the study of a defect (r²SCAN+rVV10, along one configuration coordinate) run on realgar (tetraarsenic tetrasulfide) in #14, Ru atom occupying an As lattice site (Ru(As)) finished: width of the defect's emission band at half its height, at 300 K = 0.29 eV, defect's Huang-Rhys factor = 8.6
r2SCAN meta-GGA run on CoAu2O5 in #2 finished: shear modulus = 18 GPa, Young's modulus = 49 GPa
r2SCAN meta-GGA run on Fe5Ge in #164, P interstitial (P(i)) finished: volume that one added P atom takes up = 16.1 Å³, change of the cell's net moment with one P atom added = -1.41 μB
r²SCANh run on SrTi2Nb2O6 in #123 finished: net moment = 0.00 μB per atom
DFT (PBEsol) run on Hf5MoN6 in #12 finished: energy of formation = -1.63 eV per atom
r²SCAN+rVV10 run on KIn2Bi3 in #113 finished: density = 7.48 g/cm³, energy above competing phases = 9 meV/atom, cohesive energy = 2.52 eV/atom, states at Fermi level = 0.07 per eV per atom
r2SCAN meta-GGA run on Tb16ZnP15 in Im-3m finished: volume = 23.2 Å³ per atom
HSE06 hybrid DFT run on barium superoxide (Ba(O2)2) in #2 finished: computed band gap = 2.37 eV
r²SCAN+rVV10 run on Bi3Sb in #160 finished: density = 9.06 g/cm³, energy above competing phases = 9 meV/atom, cohesive energy = 2.61 eV/atom, states at Fermi level = 0.06 per eV per atom
r²SCAN+rVV10 run on HoBiS3 in #161 finished: shear modulus = 22 GPa, Young's modulus = 61 GPa
r2SCAN meta-GGA run on AuInO2 in R-3m finished: density-of-states mass of the electrons = 0.41 mₑ, density-of-states mass of the holes = 3.40 mₑ, electrons' least distance to the next band, among the states near their edge = 3.67 eV, electron mass in the lightest direction = 0.39 mₑ, electron mass in the heaviest direction = 0.42 mₑ, distance from the electrons' edge to the other spin's = 0.00 eV
r²SCAN+rVV10 run on ScAlB4 in #191 finished: energy of formation = -0.50 eV per atom
r2SCAN meta-GGA run on La2Mg3Ag9 in #21 finished: bulk modulus = 74 GPa
r²SCAN fit to orders run on breathing pyrochlore LiInCr4S8, transition: Curie finished: mean-field Curie temperature by the fit to orders = 188 K, Curie-Weiss temperature by the fit to orders = 188 K, magnon bandwidth by the fit to orders = 53 meV, spin-wave stiffness by the fit to orders = 20 meV Å²
r2SCAN meta-GGA run on RuO3 in P6322, (10-12) surface finished: work function = 6.62 eV
r2SCAN meta-GGA run on Ba2CaSeO6 in #225 finished: net moment = 0.00 μB per atom
r2SCAN meta-GGA run on TaRhSi in #62 finished: root-mean-square Fermi velocity = 3.06 10⁵ m/s, plasma frequency along a = 1.60 eV, plasma frequency along b = 1.95 eV, plasma frequency along c = 1.60 eV
the study of a defect (r²SCAN+rVV10, against HSE06's band edges) run on HgGaSbTe in #160, Co interstitial (Co(i)) finished: defect's formation energy in mid-gap, under the growth that favours it = 1.99 eV, interstitial's formation energy in mid-gap, from its element = 1.38 eV
r2SCAN meta-GGA run on (0 0 1)-oriented Y2ZrN3 surface in #139 finished: adsorption energy of whole NH3 in r2SCAN = -0.78 eV
HSE06 hybrid DFT run on Rb4BeP2 in #166 finished: computed least direct gap = 1.84 eV
r²SCAN+rVV10 run on rutile SnO2 in P42/mnm, (110) surface finished: surface energy = 1.57 J/m²
r2SCAN meta-GGA run on (1 1 -2)-oriented Pd4AuB surface in #12 finished: surface energy = 1.55 J/m²
HSE06 hybrid DFT run on Zn2NI in #62 finished: computed least direct gap = 3.06 eV, computed band gap with spin-orbit coupling = 2.85 eV
r2SCAN meta-GGA run on Ru2NbSi in #225 finished: volume = 14.2 Å³ per atom
r2SCAN meta-GGA run on ScSbS3 in #62 finished: net moment = 0.00 μB per atom
r2SCAN meta-GGA run on Ta2NbIr in #225 finished: elongation of the equilibrium shape = 1, flatness of the equilibrium shape = 1, mean surface energy of the equilibrium shape = 2.855 J/m², formation energy of a 5 nm particle = -0.075 eV per atom, sphericity of the equilibrium shape = 0.96
HSE06+D3 run on Ga2SnTe in #122 finished: computed band gap = 0.88 eV
HSE06 hybrid DFT run on Sr7HfN6 in #60 finished: computed least direct gap = 2.04 eV, computed band gap with spin-orbit coupling = 2.04 eV
r²SCAN, harmonic run on KAs in #19 finished: lowest optical phonon at Γ (negative if imaginary) by r2SCAN = 28 cm⁻¹, highest phonon at Γ without the LO shift by r2SCAN = 212 cm⁻¹, lowest phonon among the waves that double the cell (negative if imaginary) by r2SCAN = 19 cm⁻¹, top of the phonon spectrum by r2SCAN = 216 cm⁻¹, mean phonon frequency by r2SCAN = 118 cm⁻¹, ratio of the lowest phonon gap's upper edge to its lower (1 if there is no gap) by r2SCAN = 1.13
HSE06 hybrid DFT run on Cs4InI5 in I4 finished: computed least direct gap = 3.69 eV
band alignment in G0W0 (on r²SCAN's bands) run on (11-20)-oriented Zn4SeS3 surface in #160 finished: ionisation energy by G0W0 = 6.95 eV, electron affinity by G0W0 = 3.80 eV, margin for making hydrogen at pH 7 by G0W0 = 0.23 eV, margin for making oxygen at pH 7 by G0W0 = 1.70 eV, limiting margin for splitting neutral water by G0W0 at the most stable face = 0.23 eV
r2SCAN meta-GGA run on VSi in #62 finished: largest atomic moment = 1.09 μB, magnetisation = 0.00 T, size of the spin polarisation at Fermi level = 0.00 %, lead of parallel spins over the best other order = -28.9 meV per magnetic atom